We ran PBE on a neutral Ti-on-Fe antisite defect in monoclinic LiFeTiO₄ (space group C2, No. 5) (28-site supercell) and found that its net spin moment of the cell is 4.045 μB and its largest spin moment on one atom is 3.692 μB.
When a neutral interstitial H atom in fluorite-type SrF₂ (24-site supercell) is calculated with LDA, the net spin moment of the cell is 1 μB and the largest spin moment on one atom is 0.233 μB.
When O-site N (site 1 of 4) in orthorhombic BaSrTi₂O₆ (space group Amm2, No. 38) (1/18 substitution) is calculated with PBE, the net spin moment of the cell is 1 μB and the largest spin moment on one atom is 0.804 μB.
When a neutral O vacancy (site 6 of 8) in monoclinic Hf₂TiVO₈ (space group Pm, No. 6) (24-site supercell) is calculated with PBE, the net spin moment of the cell is 2 μB and the largest spin moment on one atom is 1.069 μB.
When F substituting for O (next to 1 Sc and 2 Ta) in ScTaO4 (space group I-4m2) (12.5% F) is calculated with PBEsol (remark: doubtful), the net spin moment of the cell is 0.280 μB and the largest spin moment on one atom is 0.098 μB.
When Cl substituting for Se (site 2 of 3) in W2SSe3 (space group C2/m) (16.7% Cl) is calculated with PBE (remark: doubtful), the net spin moment of the cell is 0.082 μB and the largest spin moment on one atom is 0.048 μB.
When N substituting for O in rutile SnO2 (space group P42/mnm) (under +2% of biaxial strain in the (001) plane, 1 in 16) is calculated with LDA, the net spin moment of the cell is 1 μB and the largest spin moment on one atom is 0.850 μB.
We ran LAK on Sn-site vanadium (site 1 of 2) in tetragonal Ba₂SrSn₃O₉ (space group P4/mmm, No. 123) (1/6 substitution) (remark: doubtful) and found that its net spin moment of the cell is 1 μB.
When a neutral Sc vacancy (site 1 of 3) in Sc5InN6 (space group P-3m1) (36-atom cell) is calculated with TPSS (remark: doubtful: the moment doesn't fit the electron count, so bands are partly filled on this k-mesh), the net spin moment of the cell is 1.625 μB and the largest spin moment on one atom is 0.160 μB.
We ran PBE on a neutral interstitial Cu atom in beta-cristobalite SiO₂ (space group I-42d, No. 122) (biaxial ε∥ = +1% on (001), 24 atoms/cell) and found that its net spin moment of the cell is 0.964 μB and its largest spin moment on one atom is 0.237 μB.
When a neutral interstitial H atom in trigonal Al₆P₅N (space group P31m, No. 157) (36-site supercell) is calculated with PBEsol (remark: doubtful: the moment doesn't fit the electron count, so bands are partly filled on this k-mesh), the net spin moment of the cell is 0.852 μB and the largest spin moment on one atom is 0.101 μB.
When O-site F (next to 2 Hf and 1 Ti) in orthorhombic HfTiO₄ (space group P2₁2₁2, No. 18) (F doping level: 12.5%) is calculated with mBJ, the net spin moment of the cell is 1 μB and the largest spin moment on one atom is 0.776 μB.
We ran PBEsol on a neutral Ga vacancy in trigonal ScInGa₂O₆ (space group P-3m1, No. 164) (30-site supercell) and found that its net spin moment of the cell is 3 μB and its largest spin moment on one atom is 0.448 μB.
We ran r2SCAN on Al-site Zn in cubic Ba₂AlTaO₆ (space group Fm-3m, No. 225) (1/4 substitution) (remark: doubtful) and found that its net spin moment of the cell is 0.999 μB.
We ran PBEsol on Bi substituting for S in sulvanite-type Cu3TaS4 (space group P-43m) (1 in 16) (remark: doubtful: the moment doesn't fit the electron count, so bands are partly filled on this k-mesh) and found that its net spin moment of the cell is 0.547 μB and its largest spin moment on one atom is 0.066 μB.
When Ti substituting for Ta in Li2TaSbO6 (space group R3) (1 in 4) is calculated with r2SCAN, the net spin moment of the cell is 0.999 μB and the largest spin moment on one atom is 0.190 μB.
When a neutral Hf vacancy (site 1 of 2) in orthorhombic Hf₃ZrO₈ (space group Amm2, No. 38) (24-site supercell) is calculated with LDA (remark: doubtful: the moment doesn't fit the electron count, so bands are partly filled on this k-mesh), the net spin moment of the cell is 2.171 μB and the largest spin moment on one atom is 0.519 μB.
When Ti-site vanadium (site 1 of 2) in monoclinic HfZrTi₂S₈ (space group P2/m, No. 10) (1/4 substitution) is calculated with PBE+D3(BJ), the net spin moment of the cell is 1.011 μB and the largest spin moment on one atom is 0.957 μB.
We ran r2SCAN on a neutral As vacancy (site 2 of 5) in Ga3Al3As5Sb (space group P3m1) (48-atom cell) (remark: doubtful: the moment doesn't fit the electron count, so bands are partly filled on this k-mesh) and found that its net spin moment of the cell is 0.770 μB and its largest spin moment on one atom is 0.051 μB.
We ran r2SCAN on a neutral Na vacancy in O3-type NaCoO₂ (28-site supercell) and found that its net spin moment of the cell is 1 μB and its largest spin moment on one atom is 0.115 μB.
We ran r2SCAN on P substituting for O (4-fold site) in hexagonal La2O3 (space group P-3m1) (11.1% P) and found that its net spin moment of the cell is 1 μB and its largest spin moment on one atom is 0.468 μB.
We ran PBEsol on a neutral Br vacancy in trigonal MgSn₂Br₆ (space group P-31m, No. 162) (27-site supercell) and found that its net spin moment of the cell is 0.998 μB and its largest spin moment on one atom is 0.192 μB.
When a neutral Cl vacancy in rock-salt RbCl (space group Fm-3m, No. 225) (32-site supercell) is calculated with AM05 (remark: doubtful), the net spin moment of the cell is 1 μB.
When a neutral N vacancy in r-BN (space group R3m) (32-atom cell) is calculated with rev-vdW-DF2 (remark: doubtful), the net spin moment of the cell is 0.484 μB and the largest spin moment on one atom is 0.045 μB.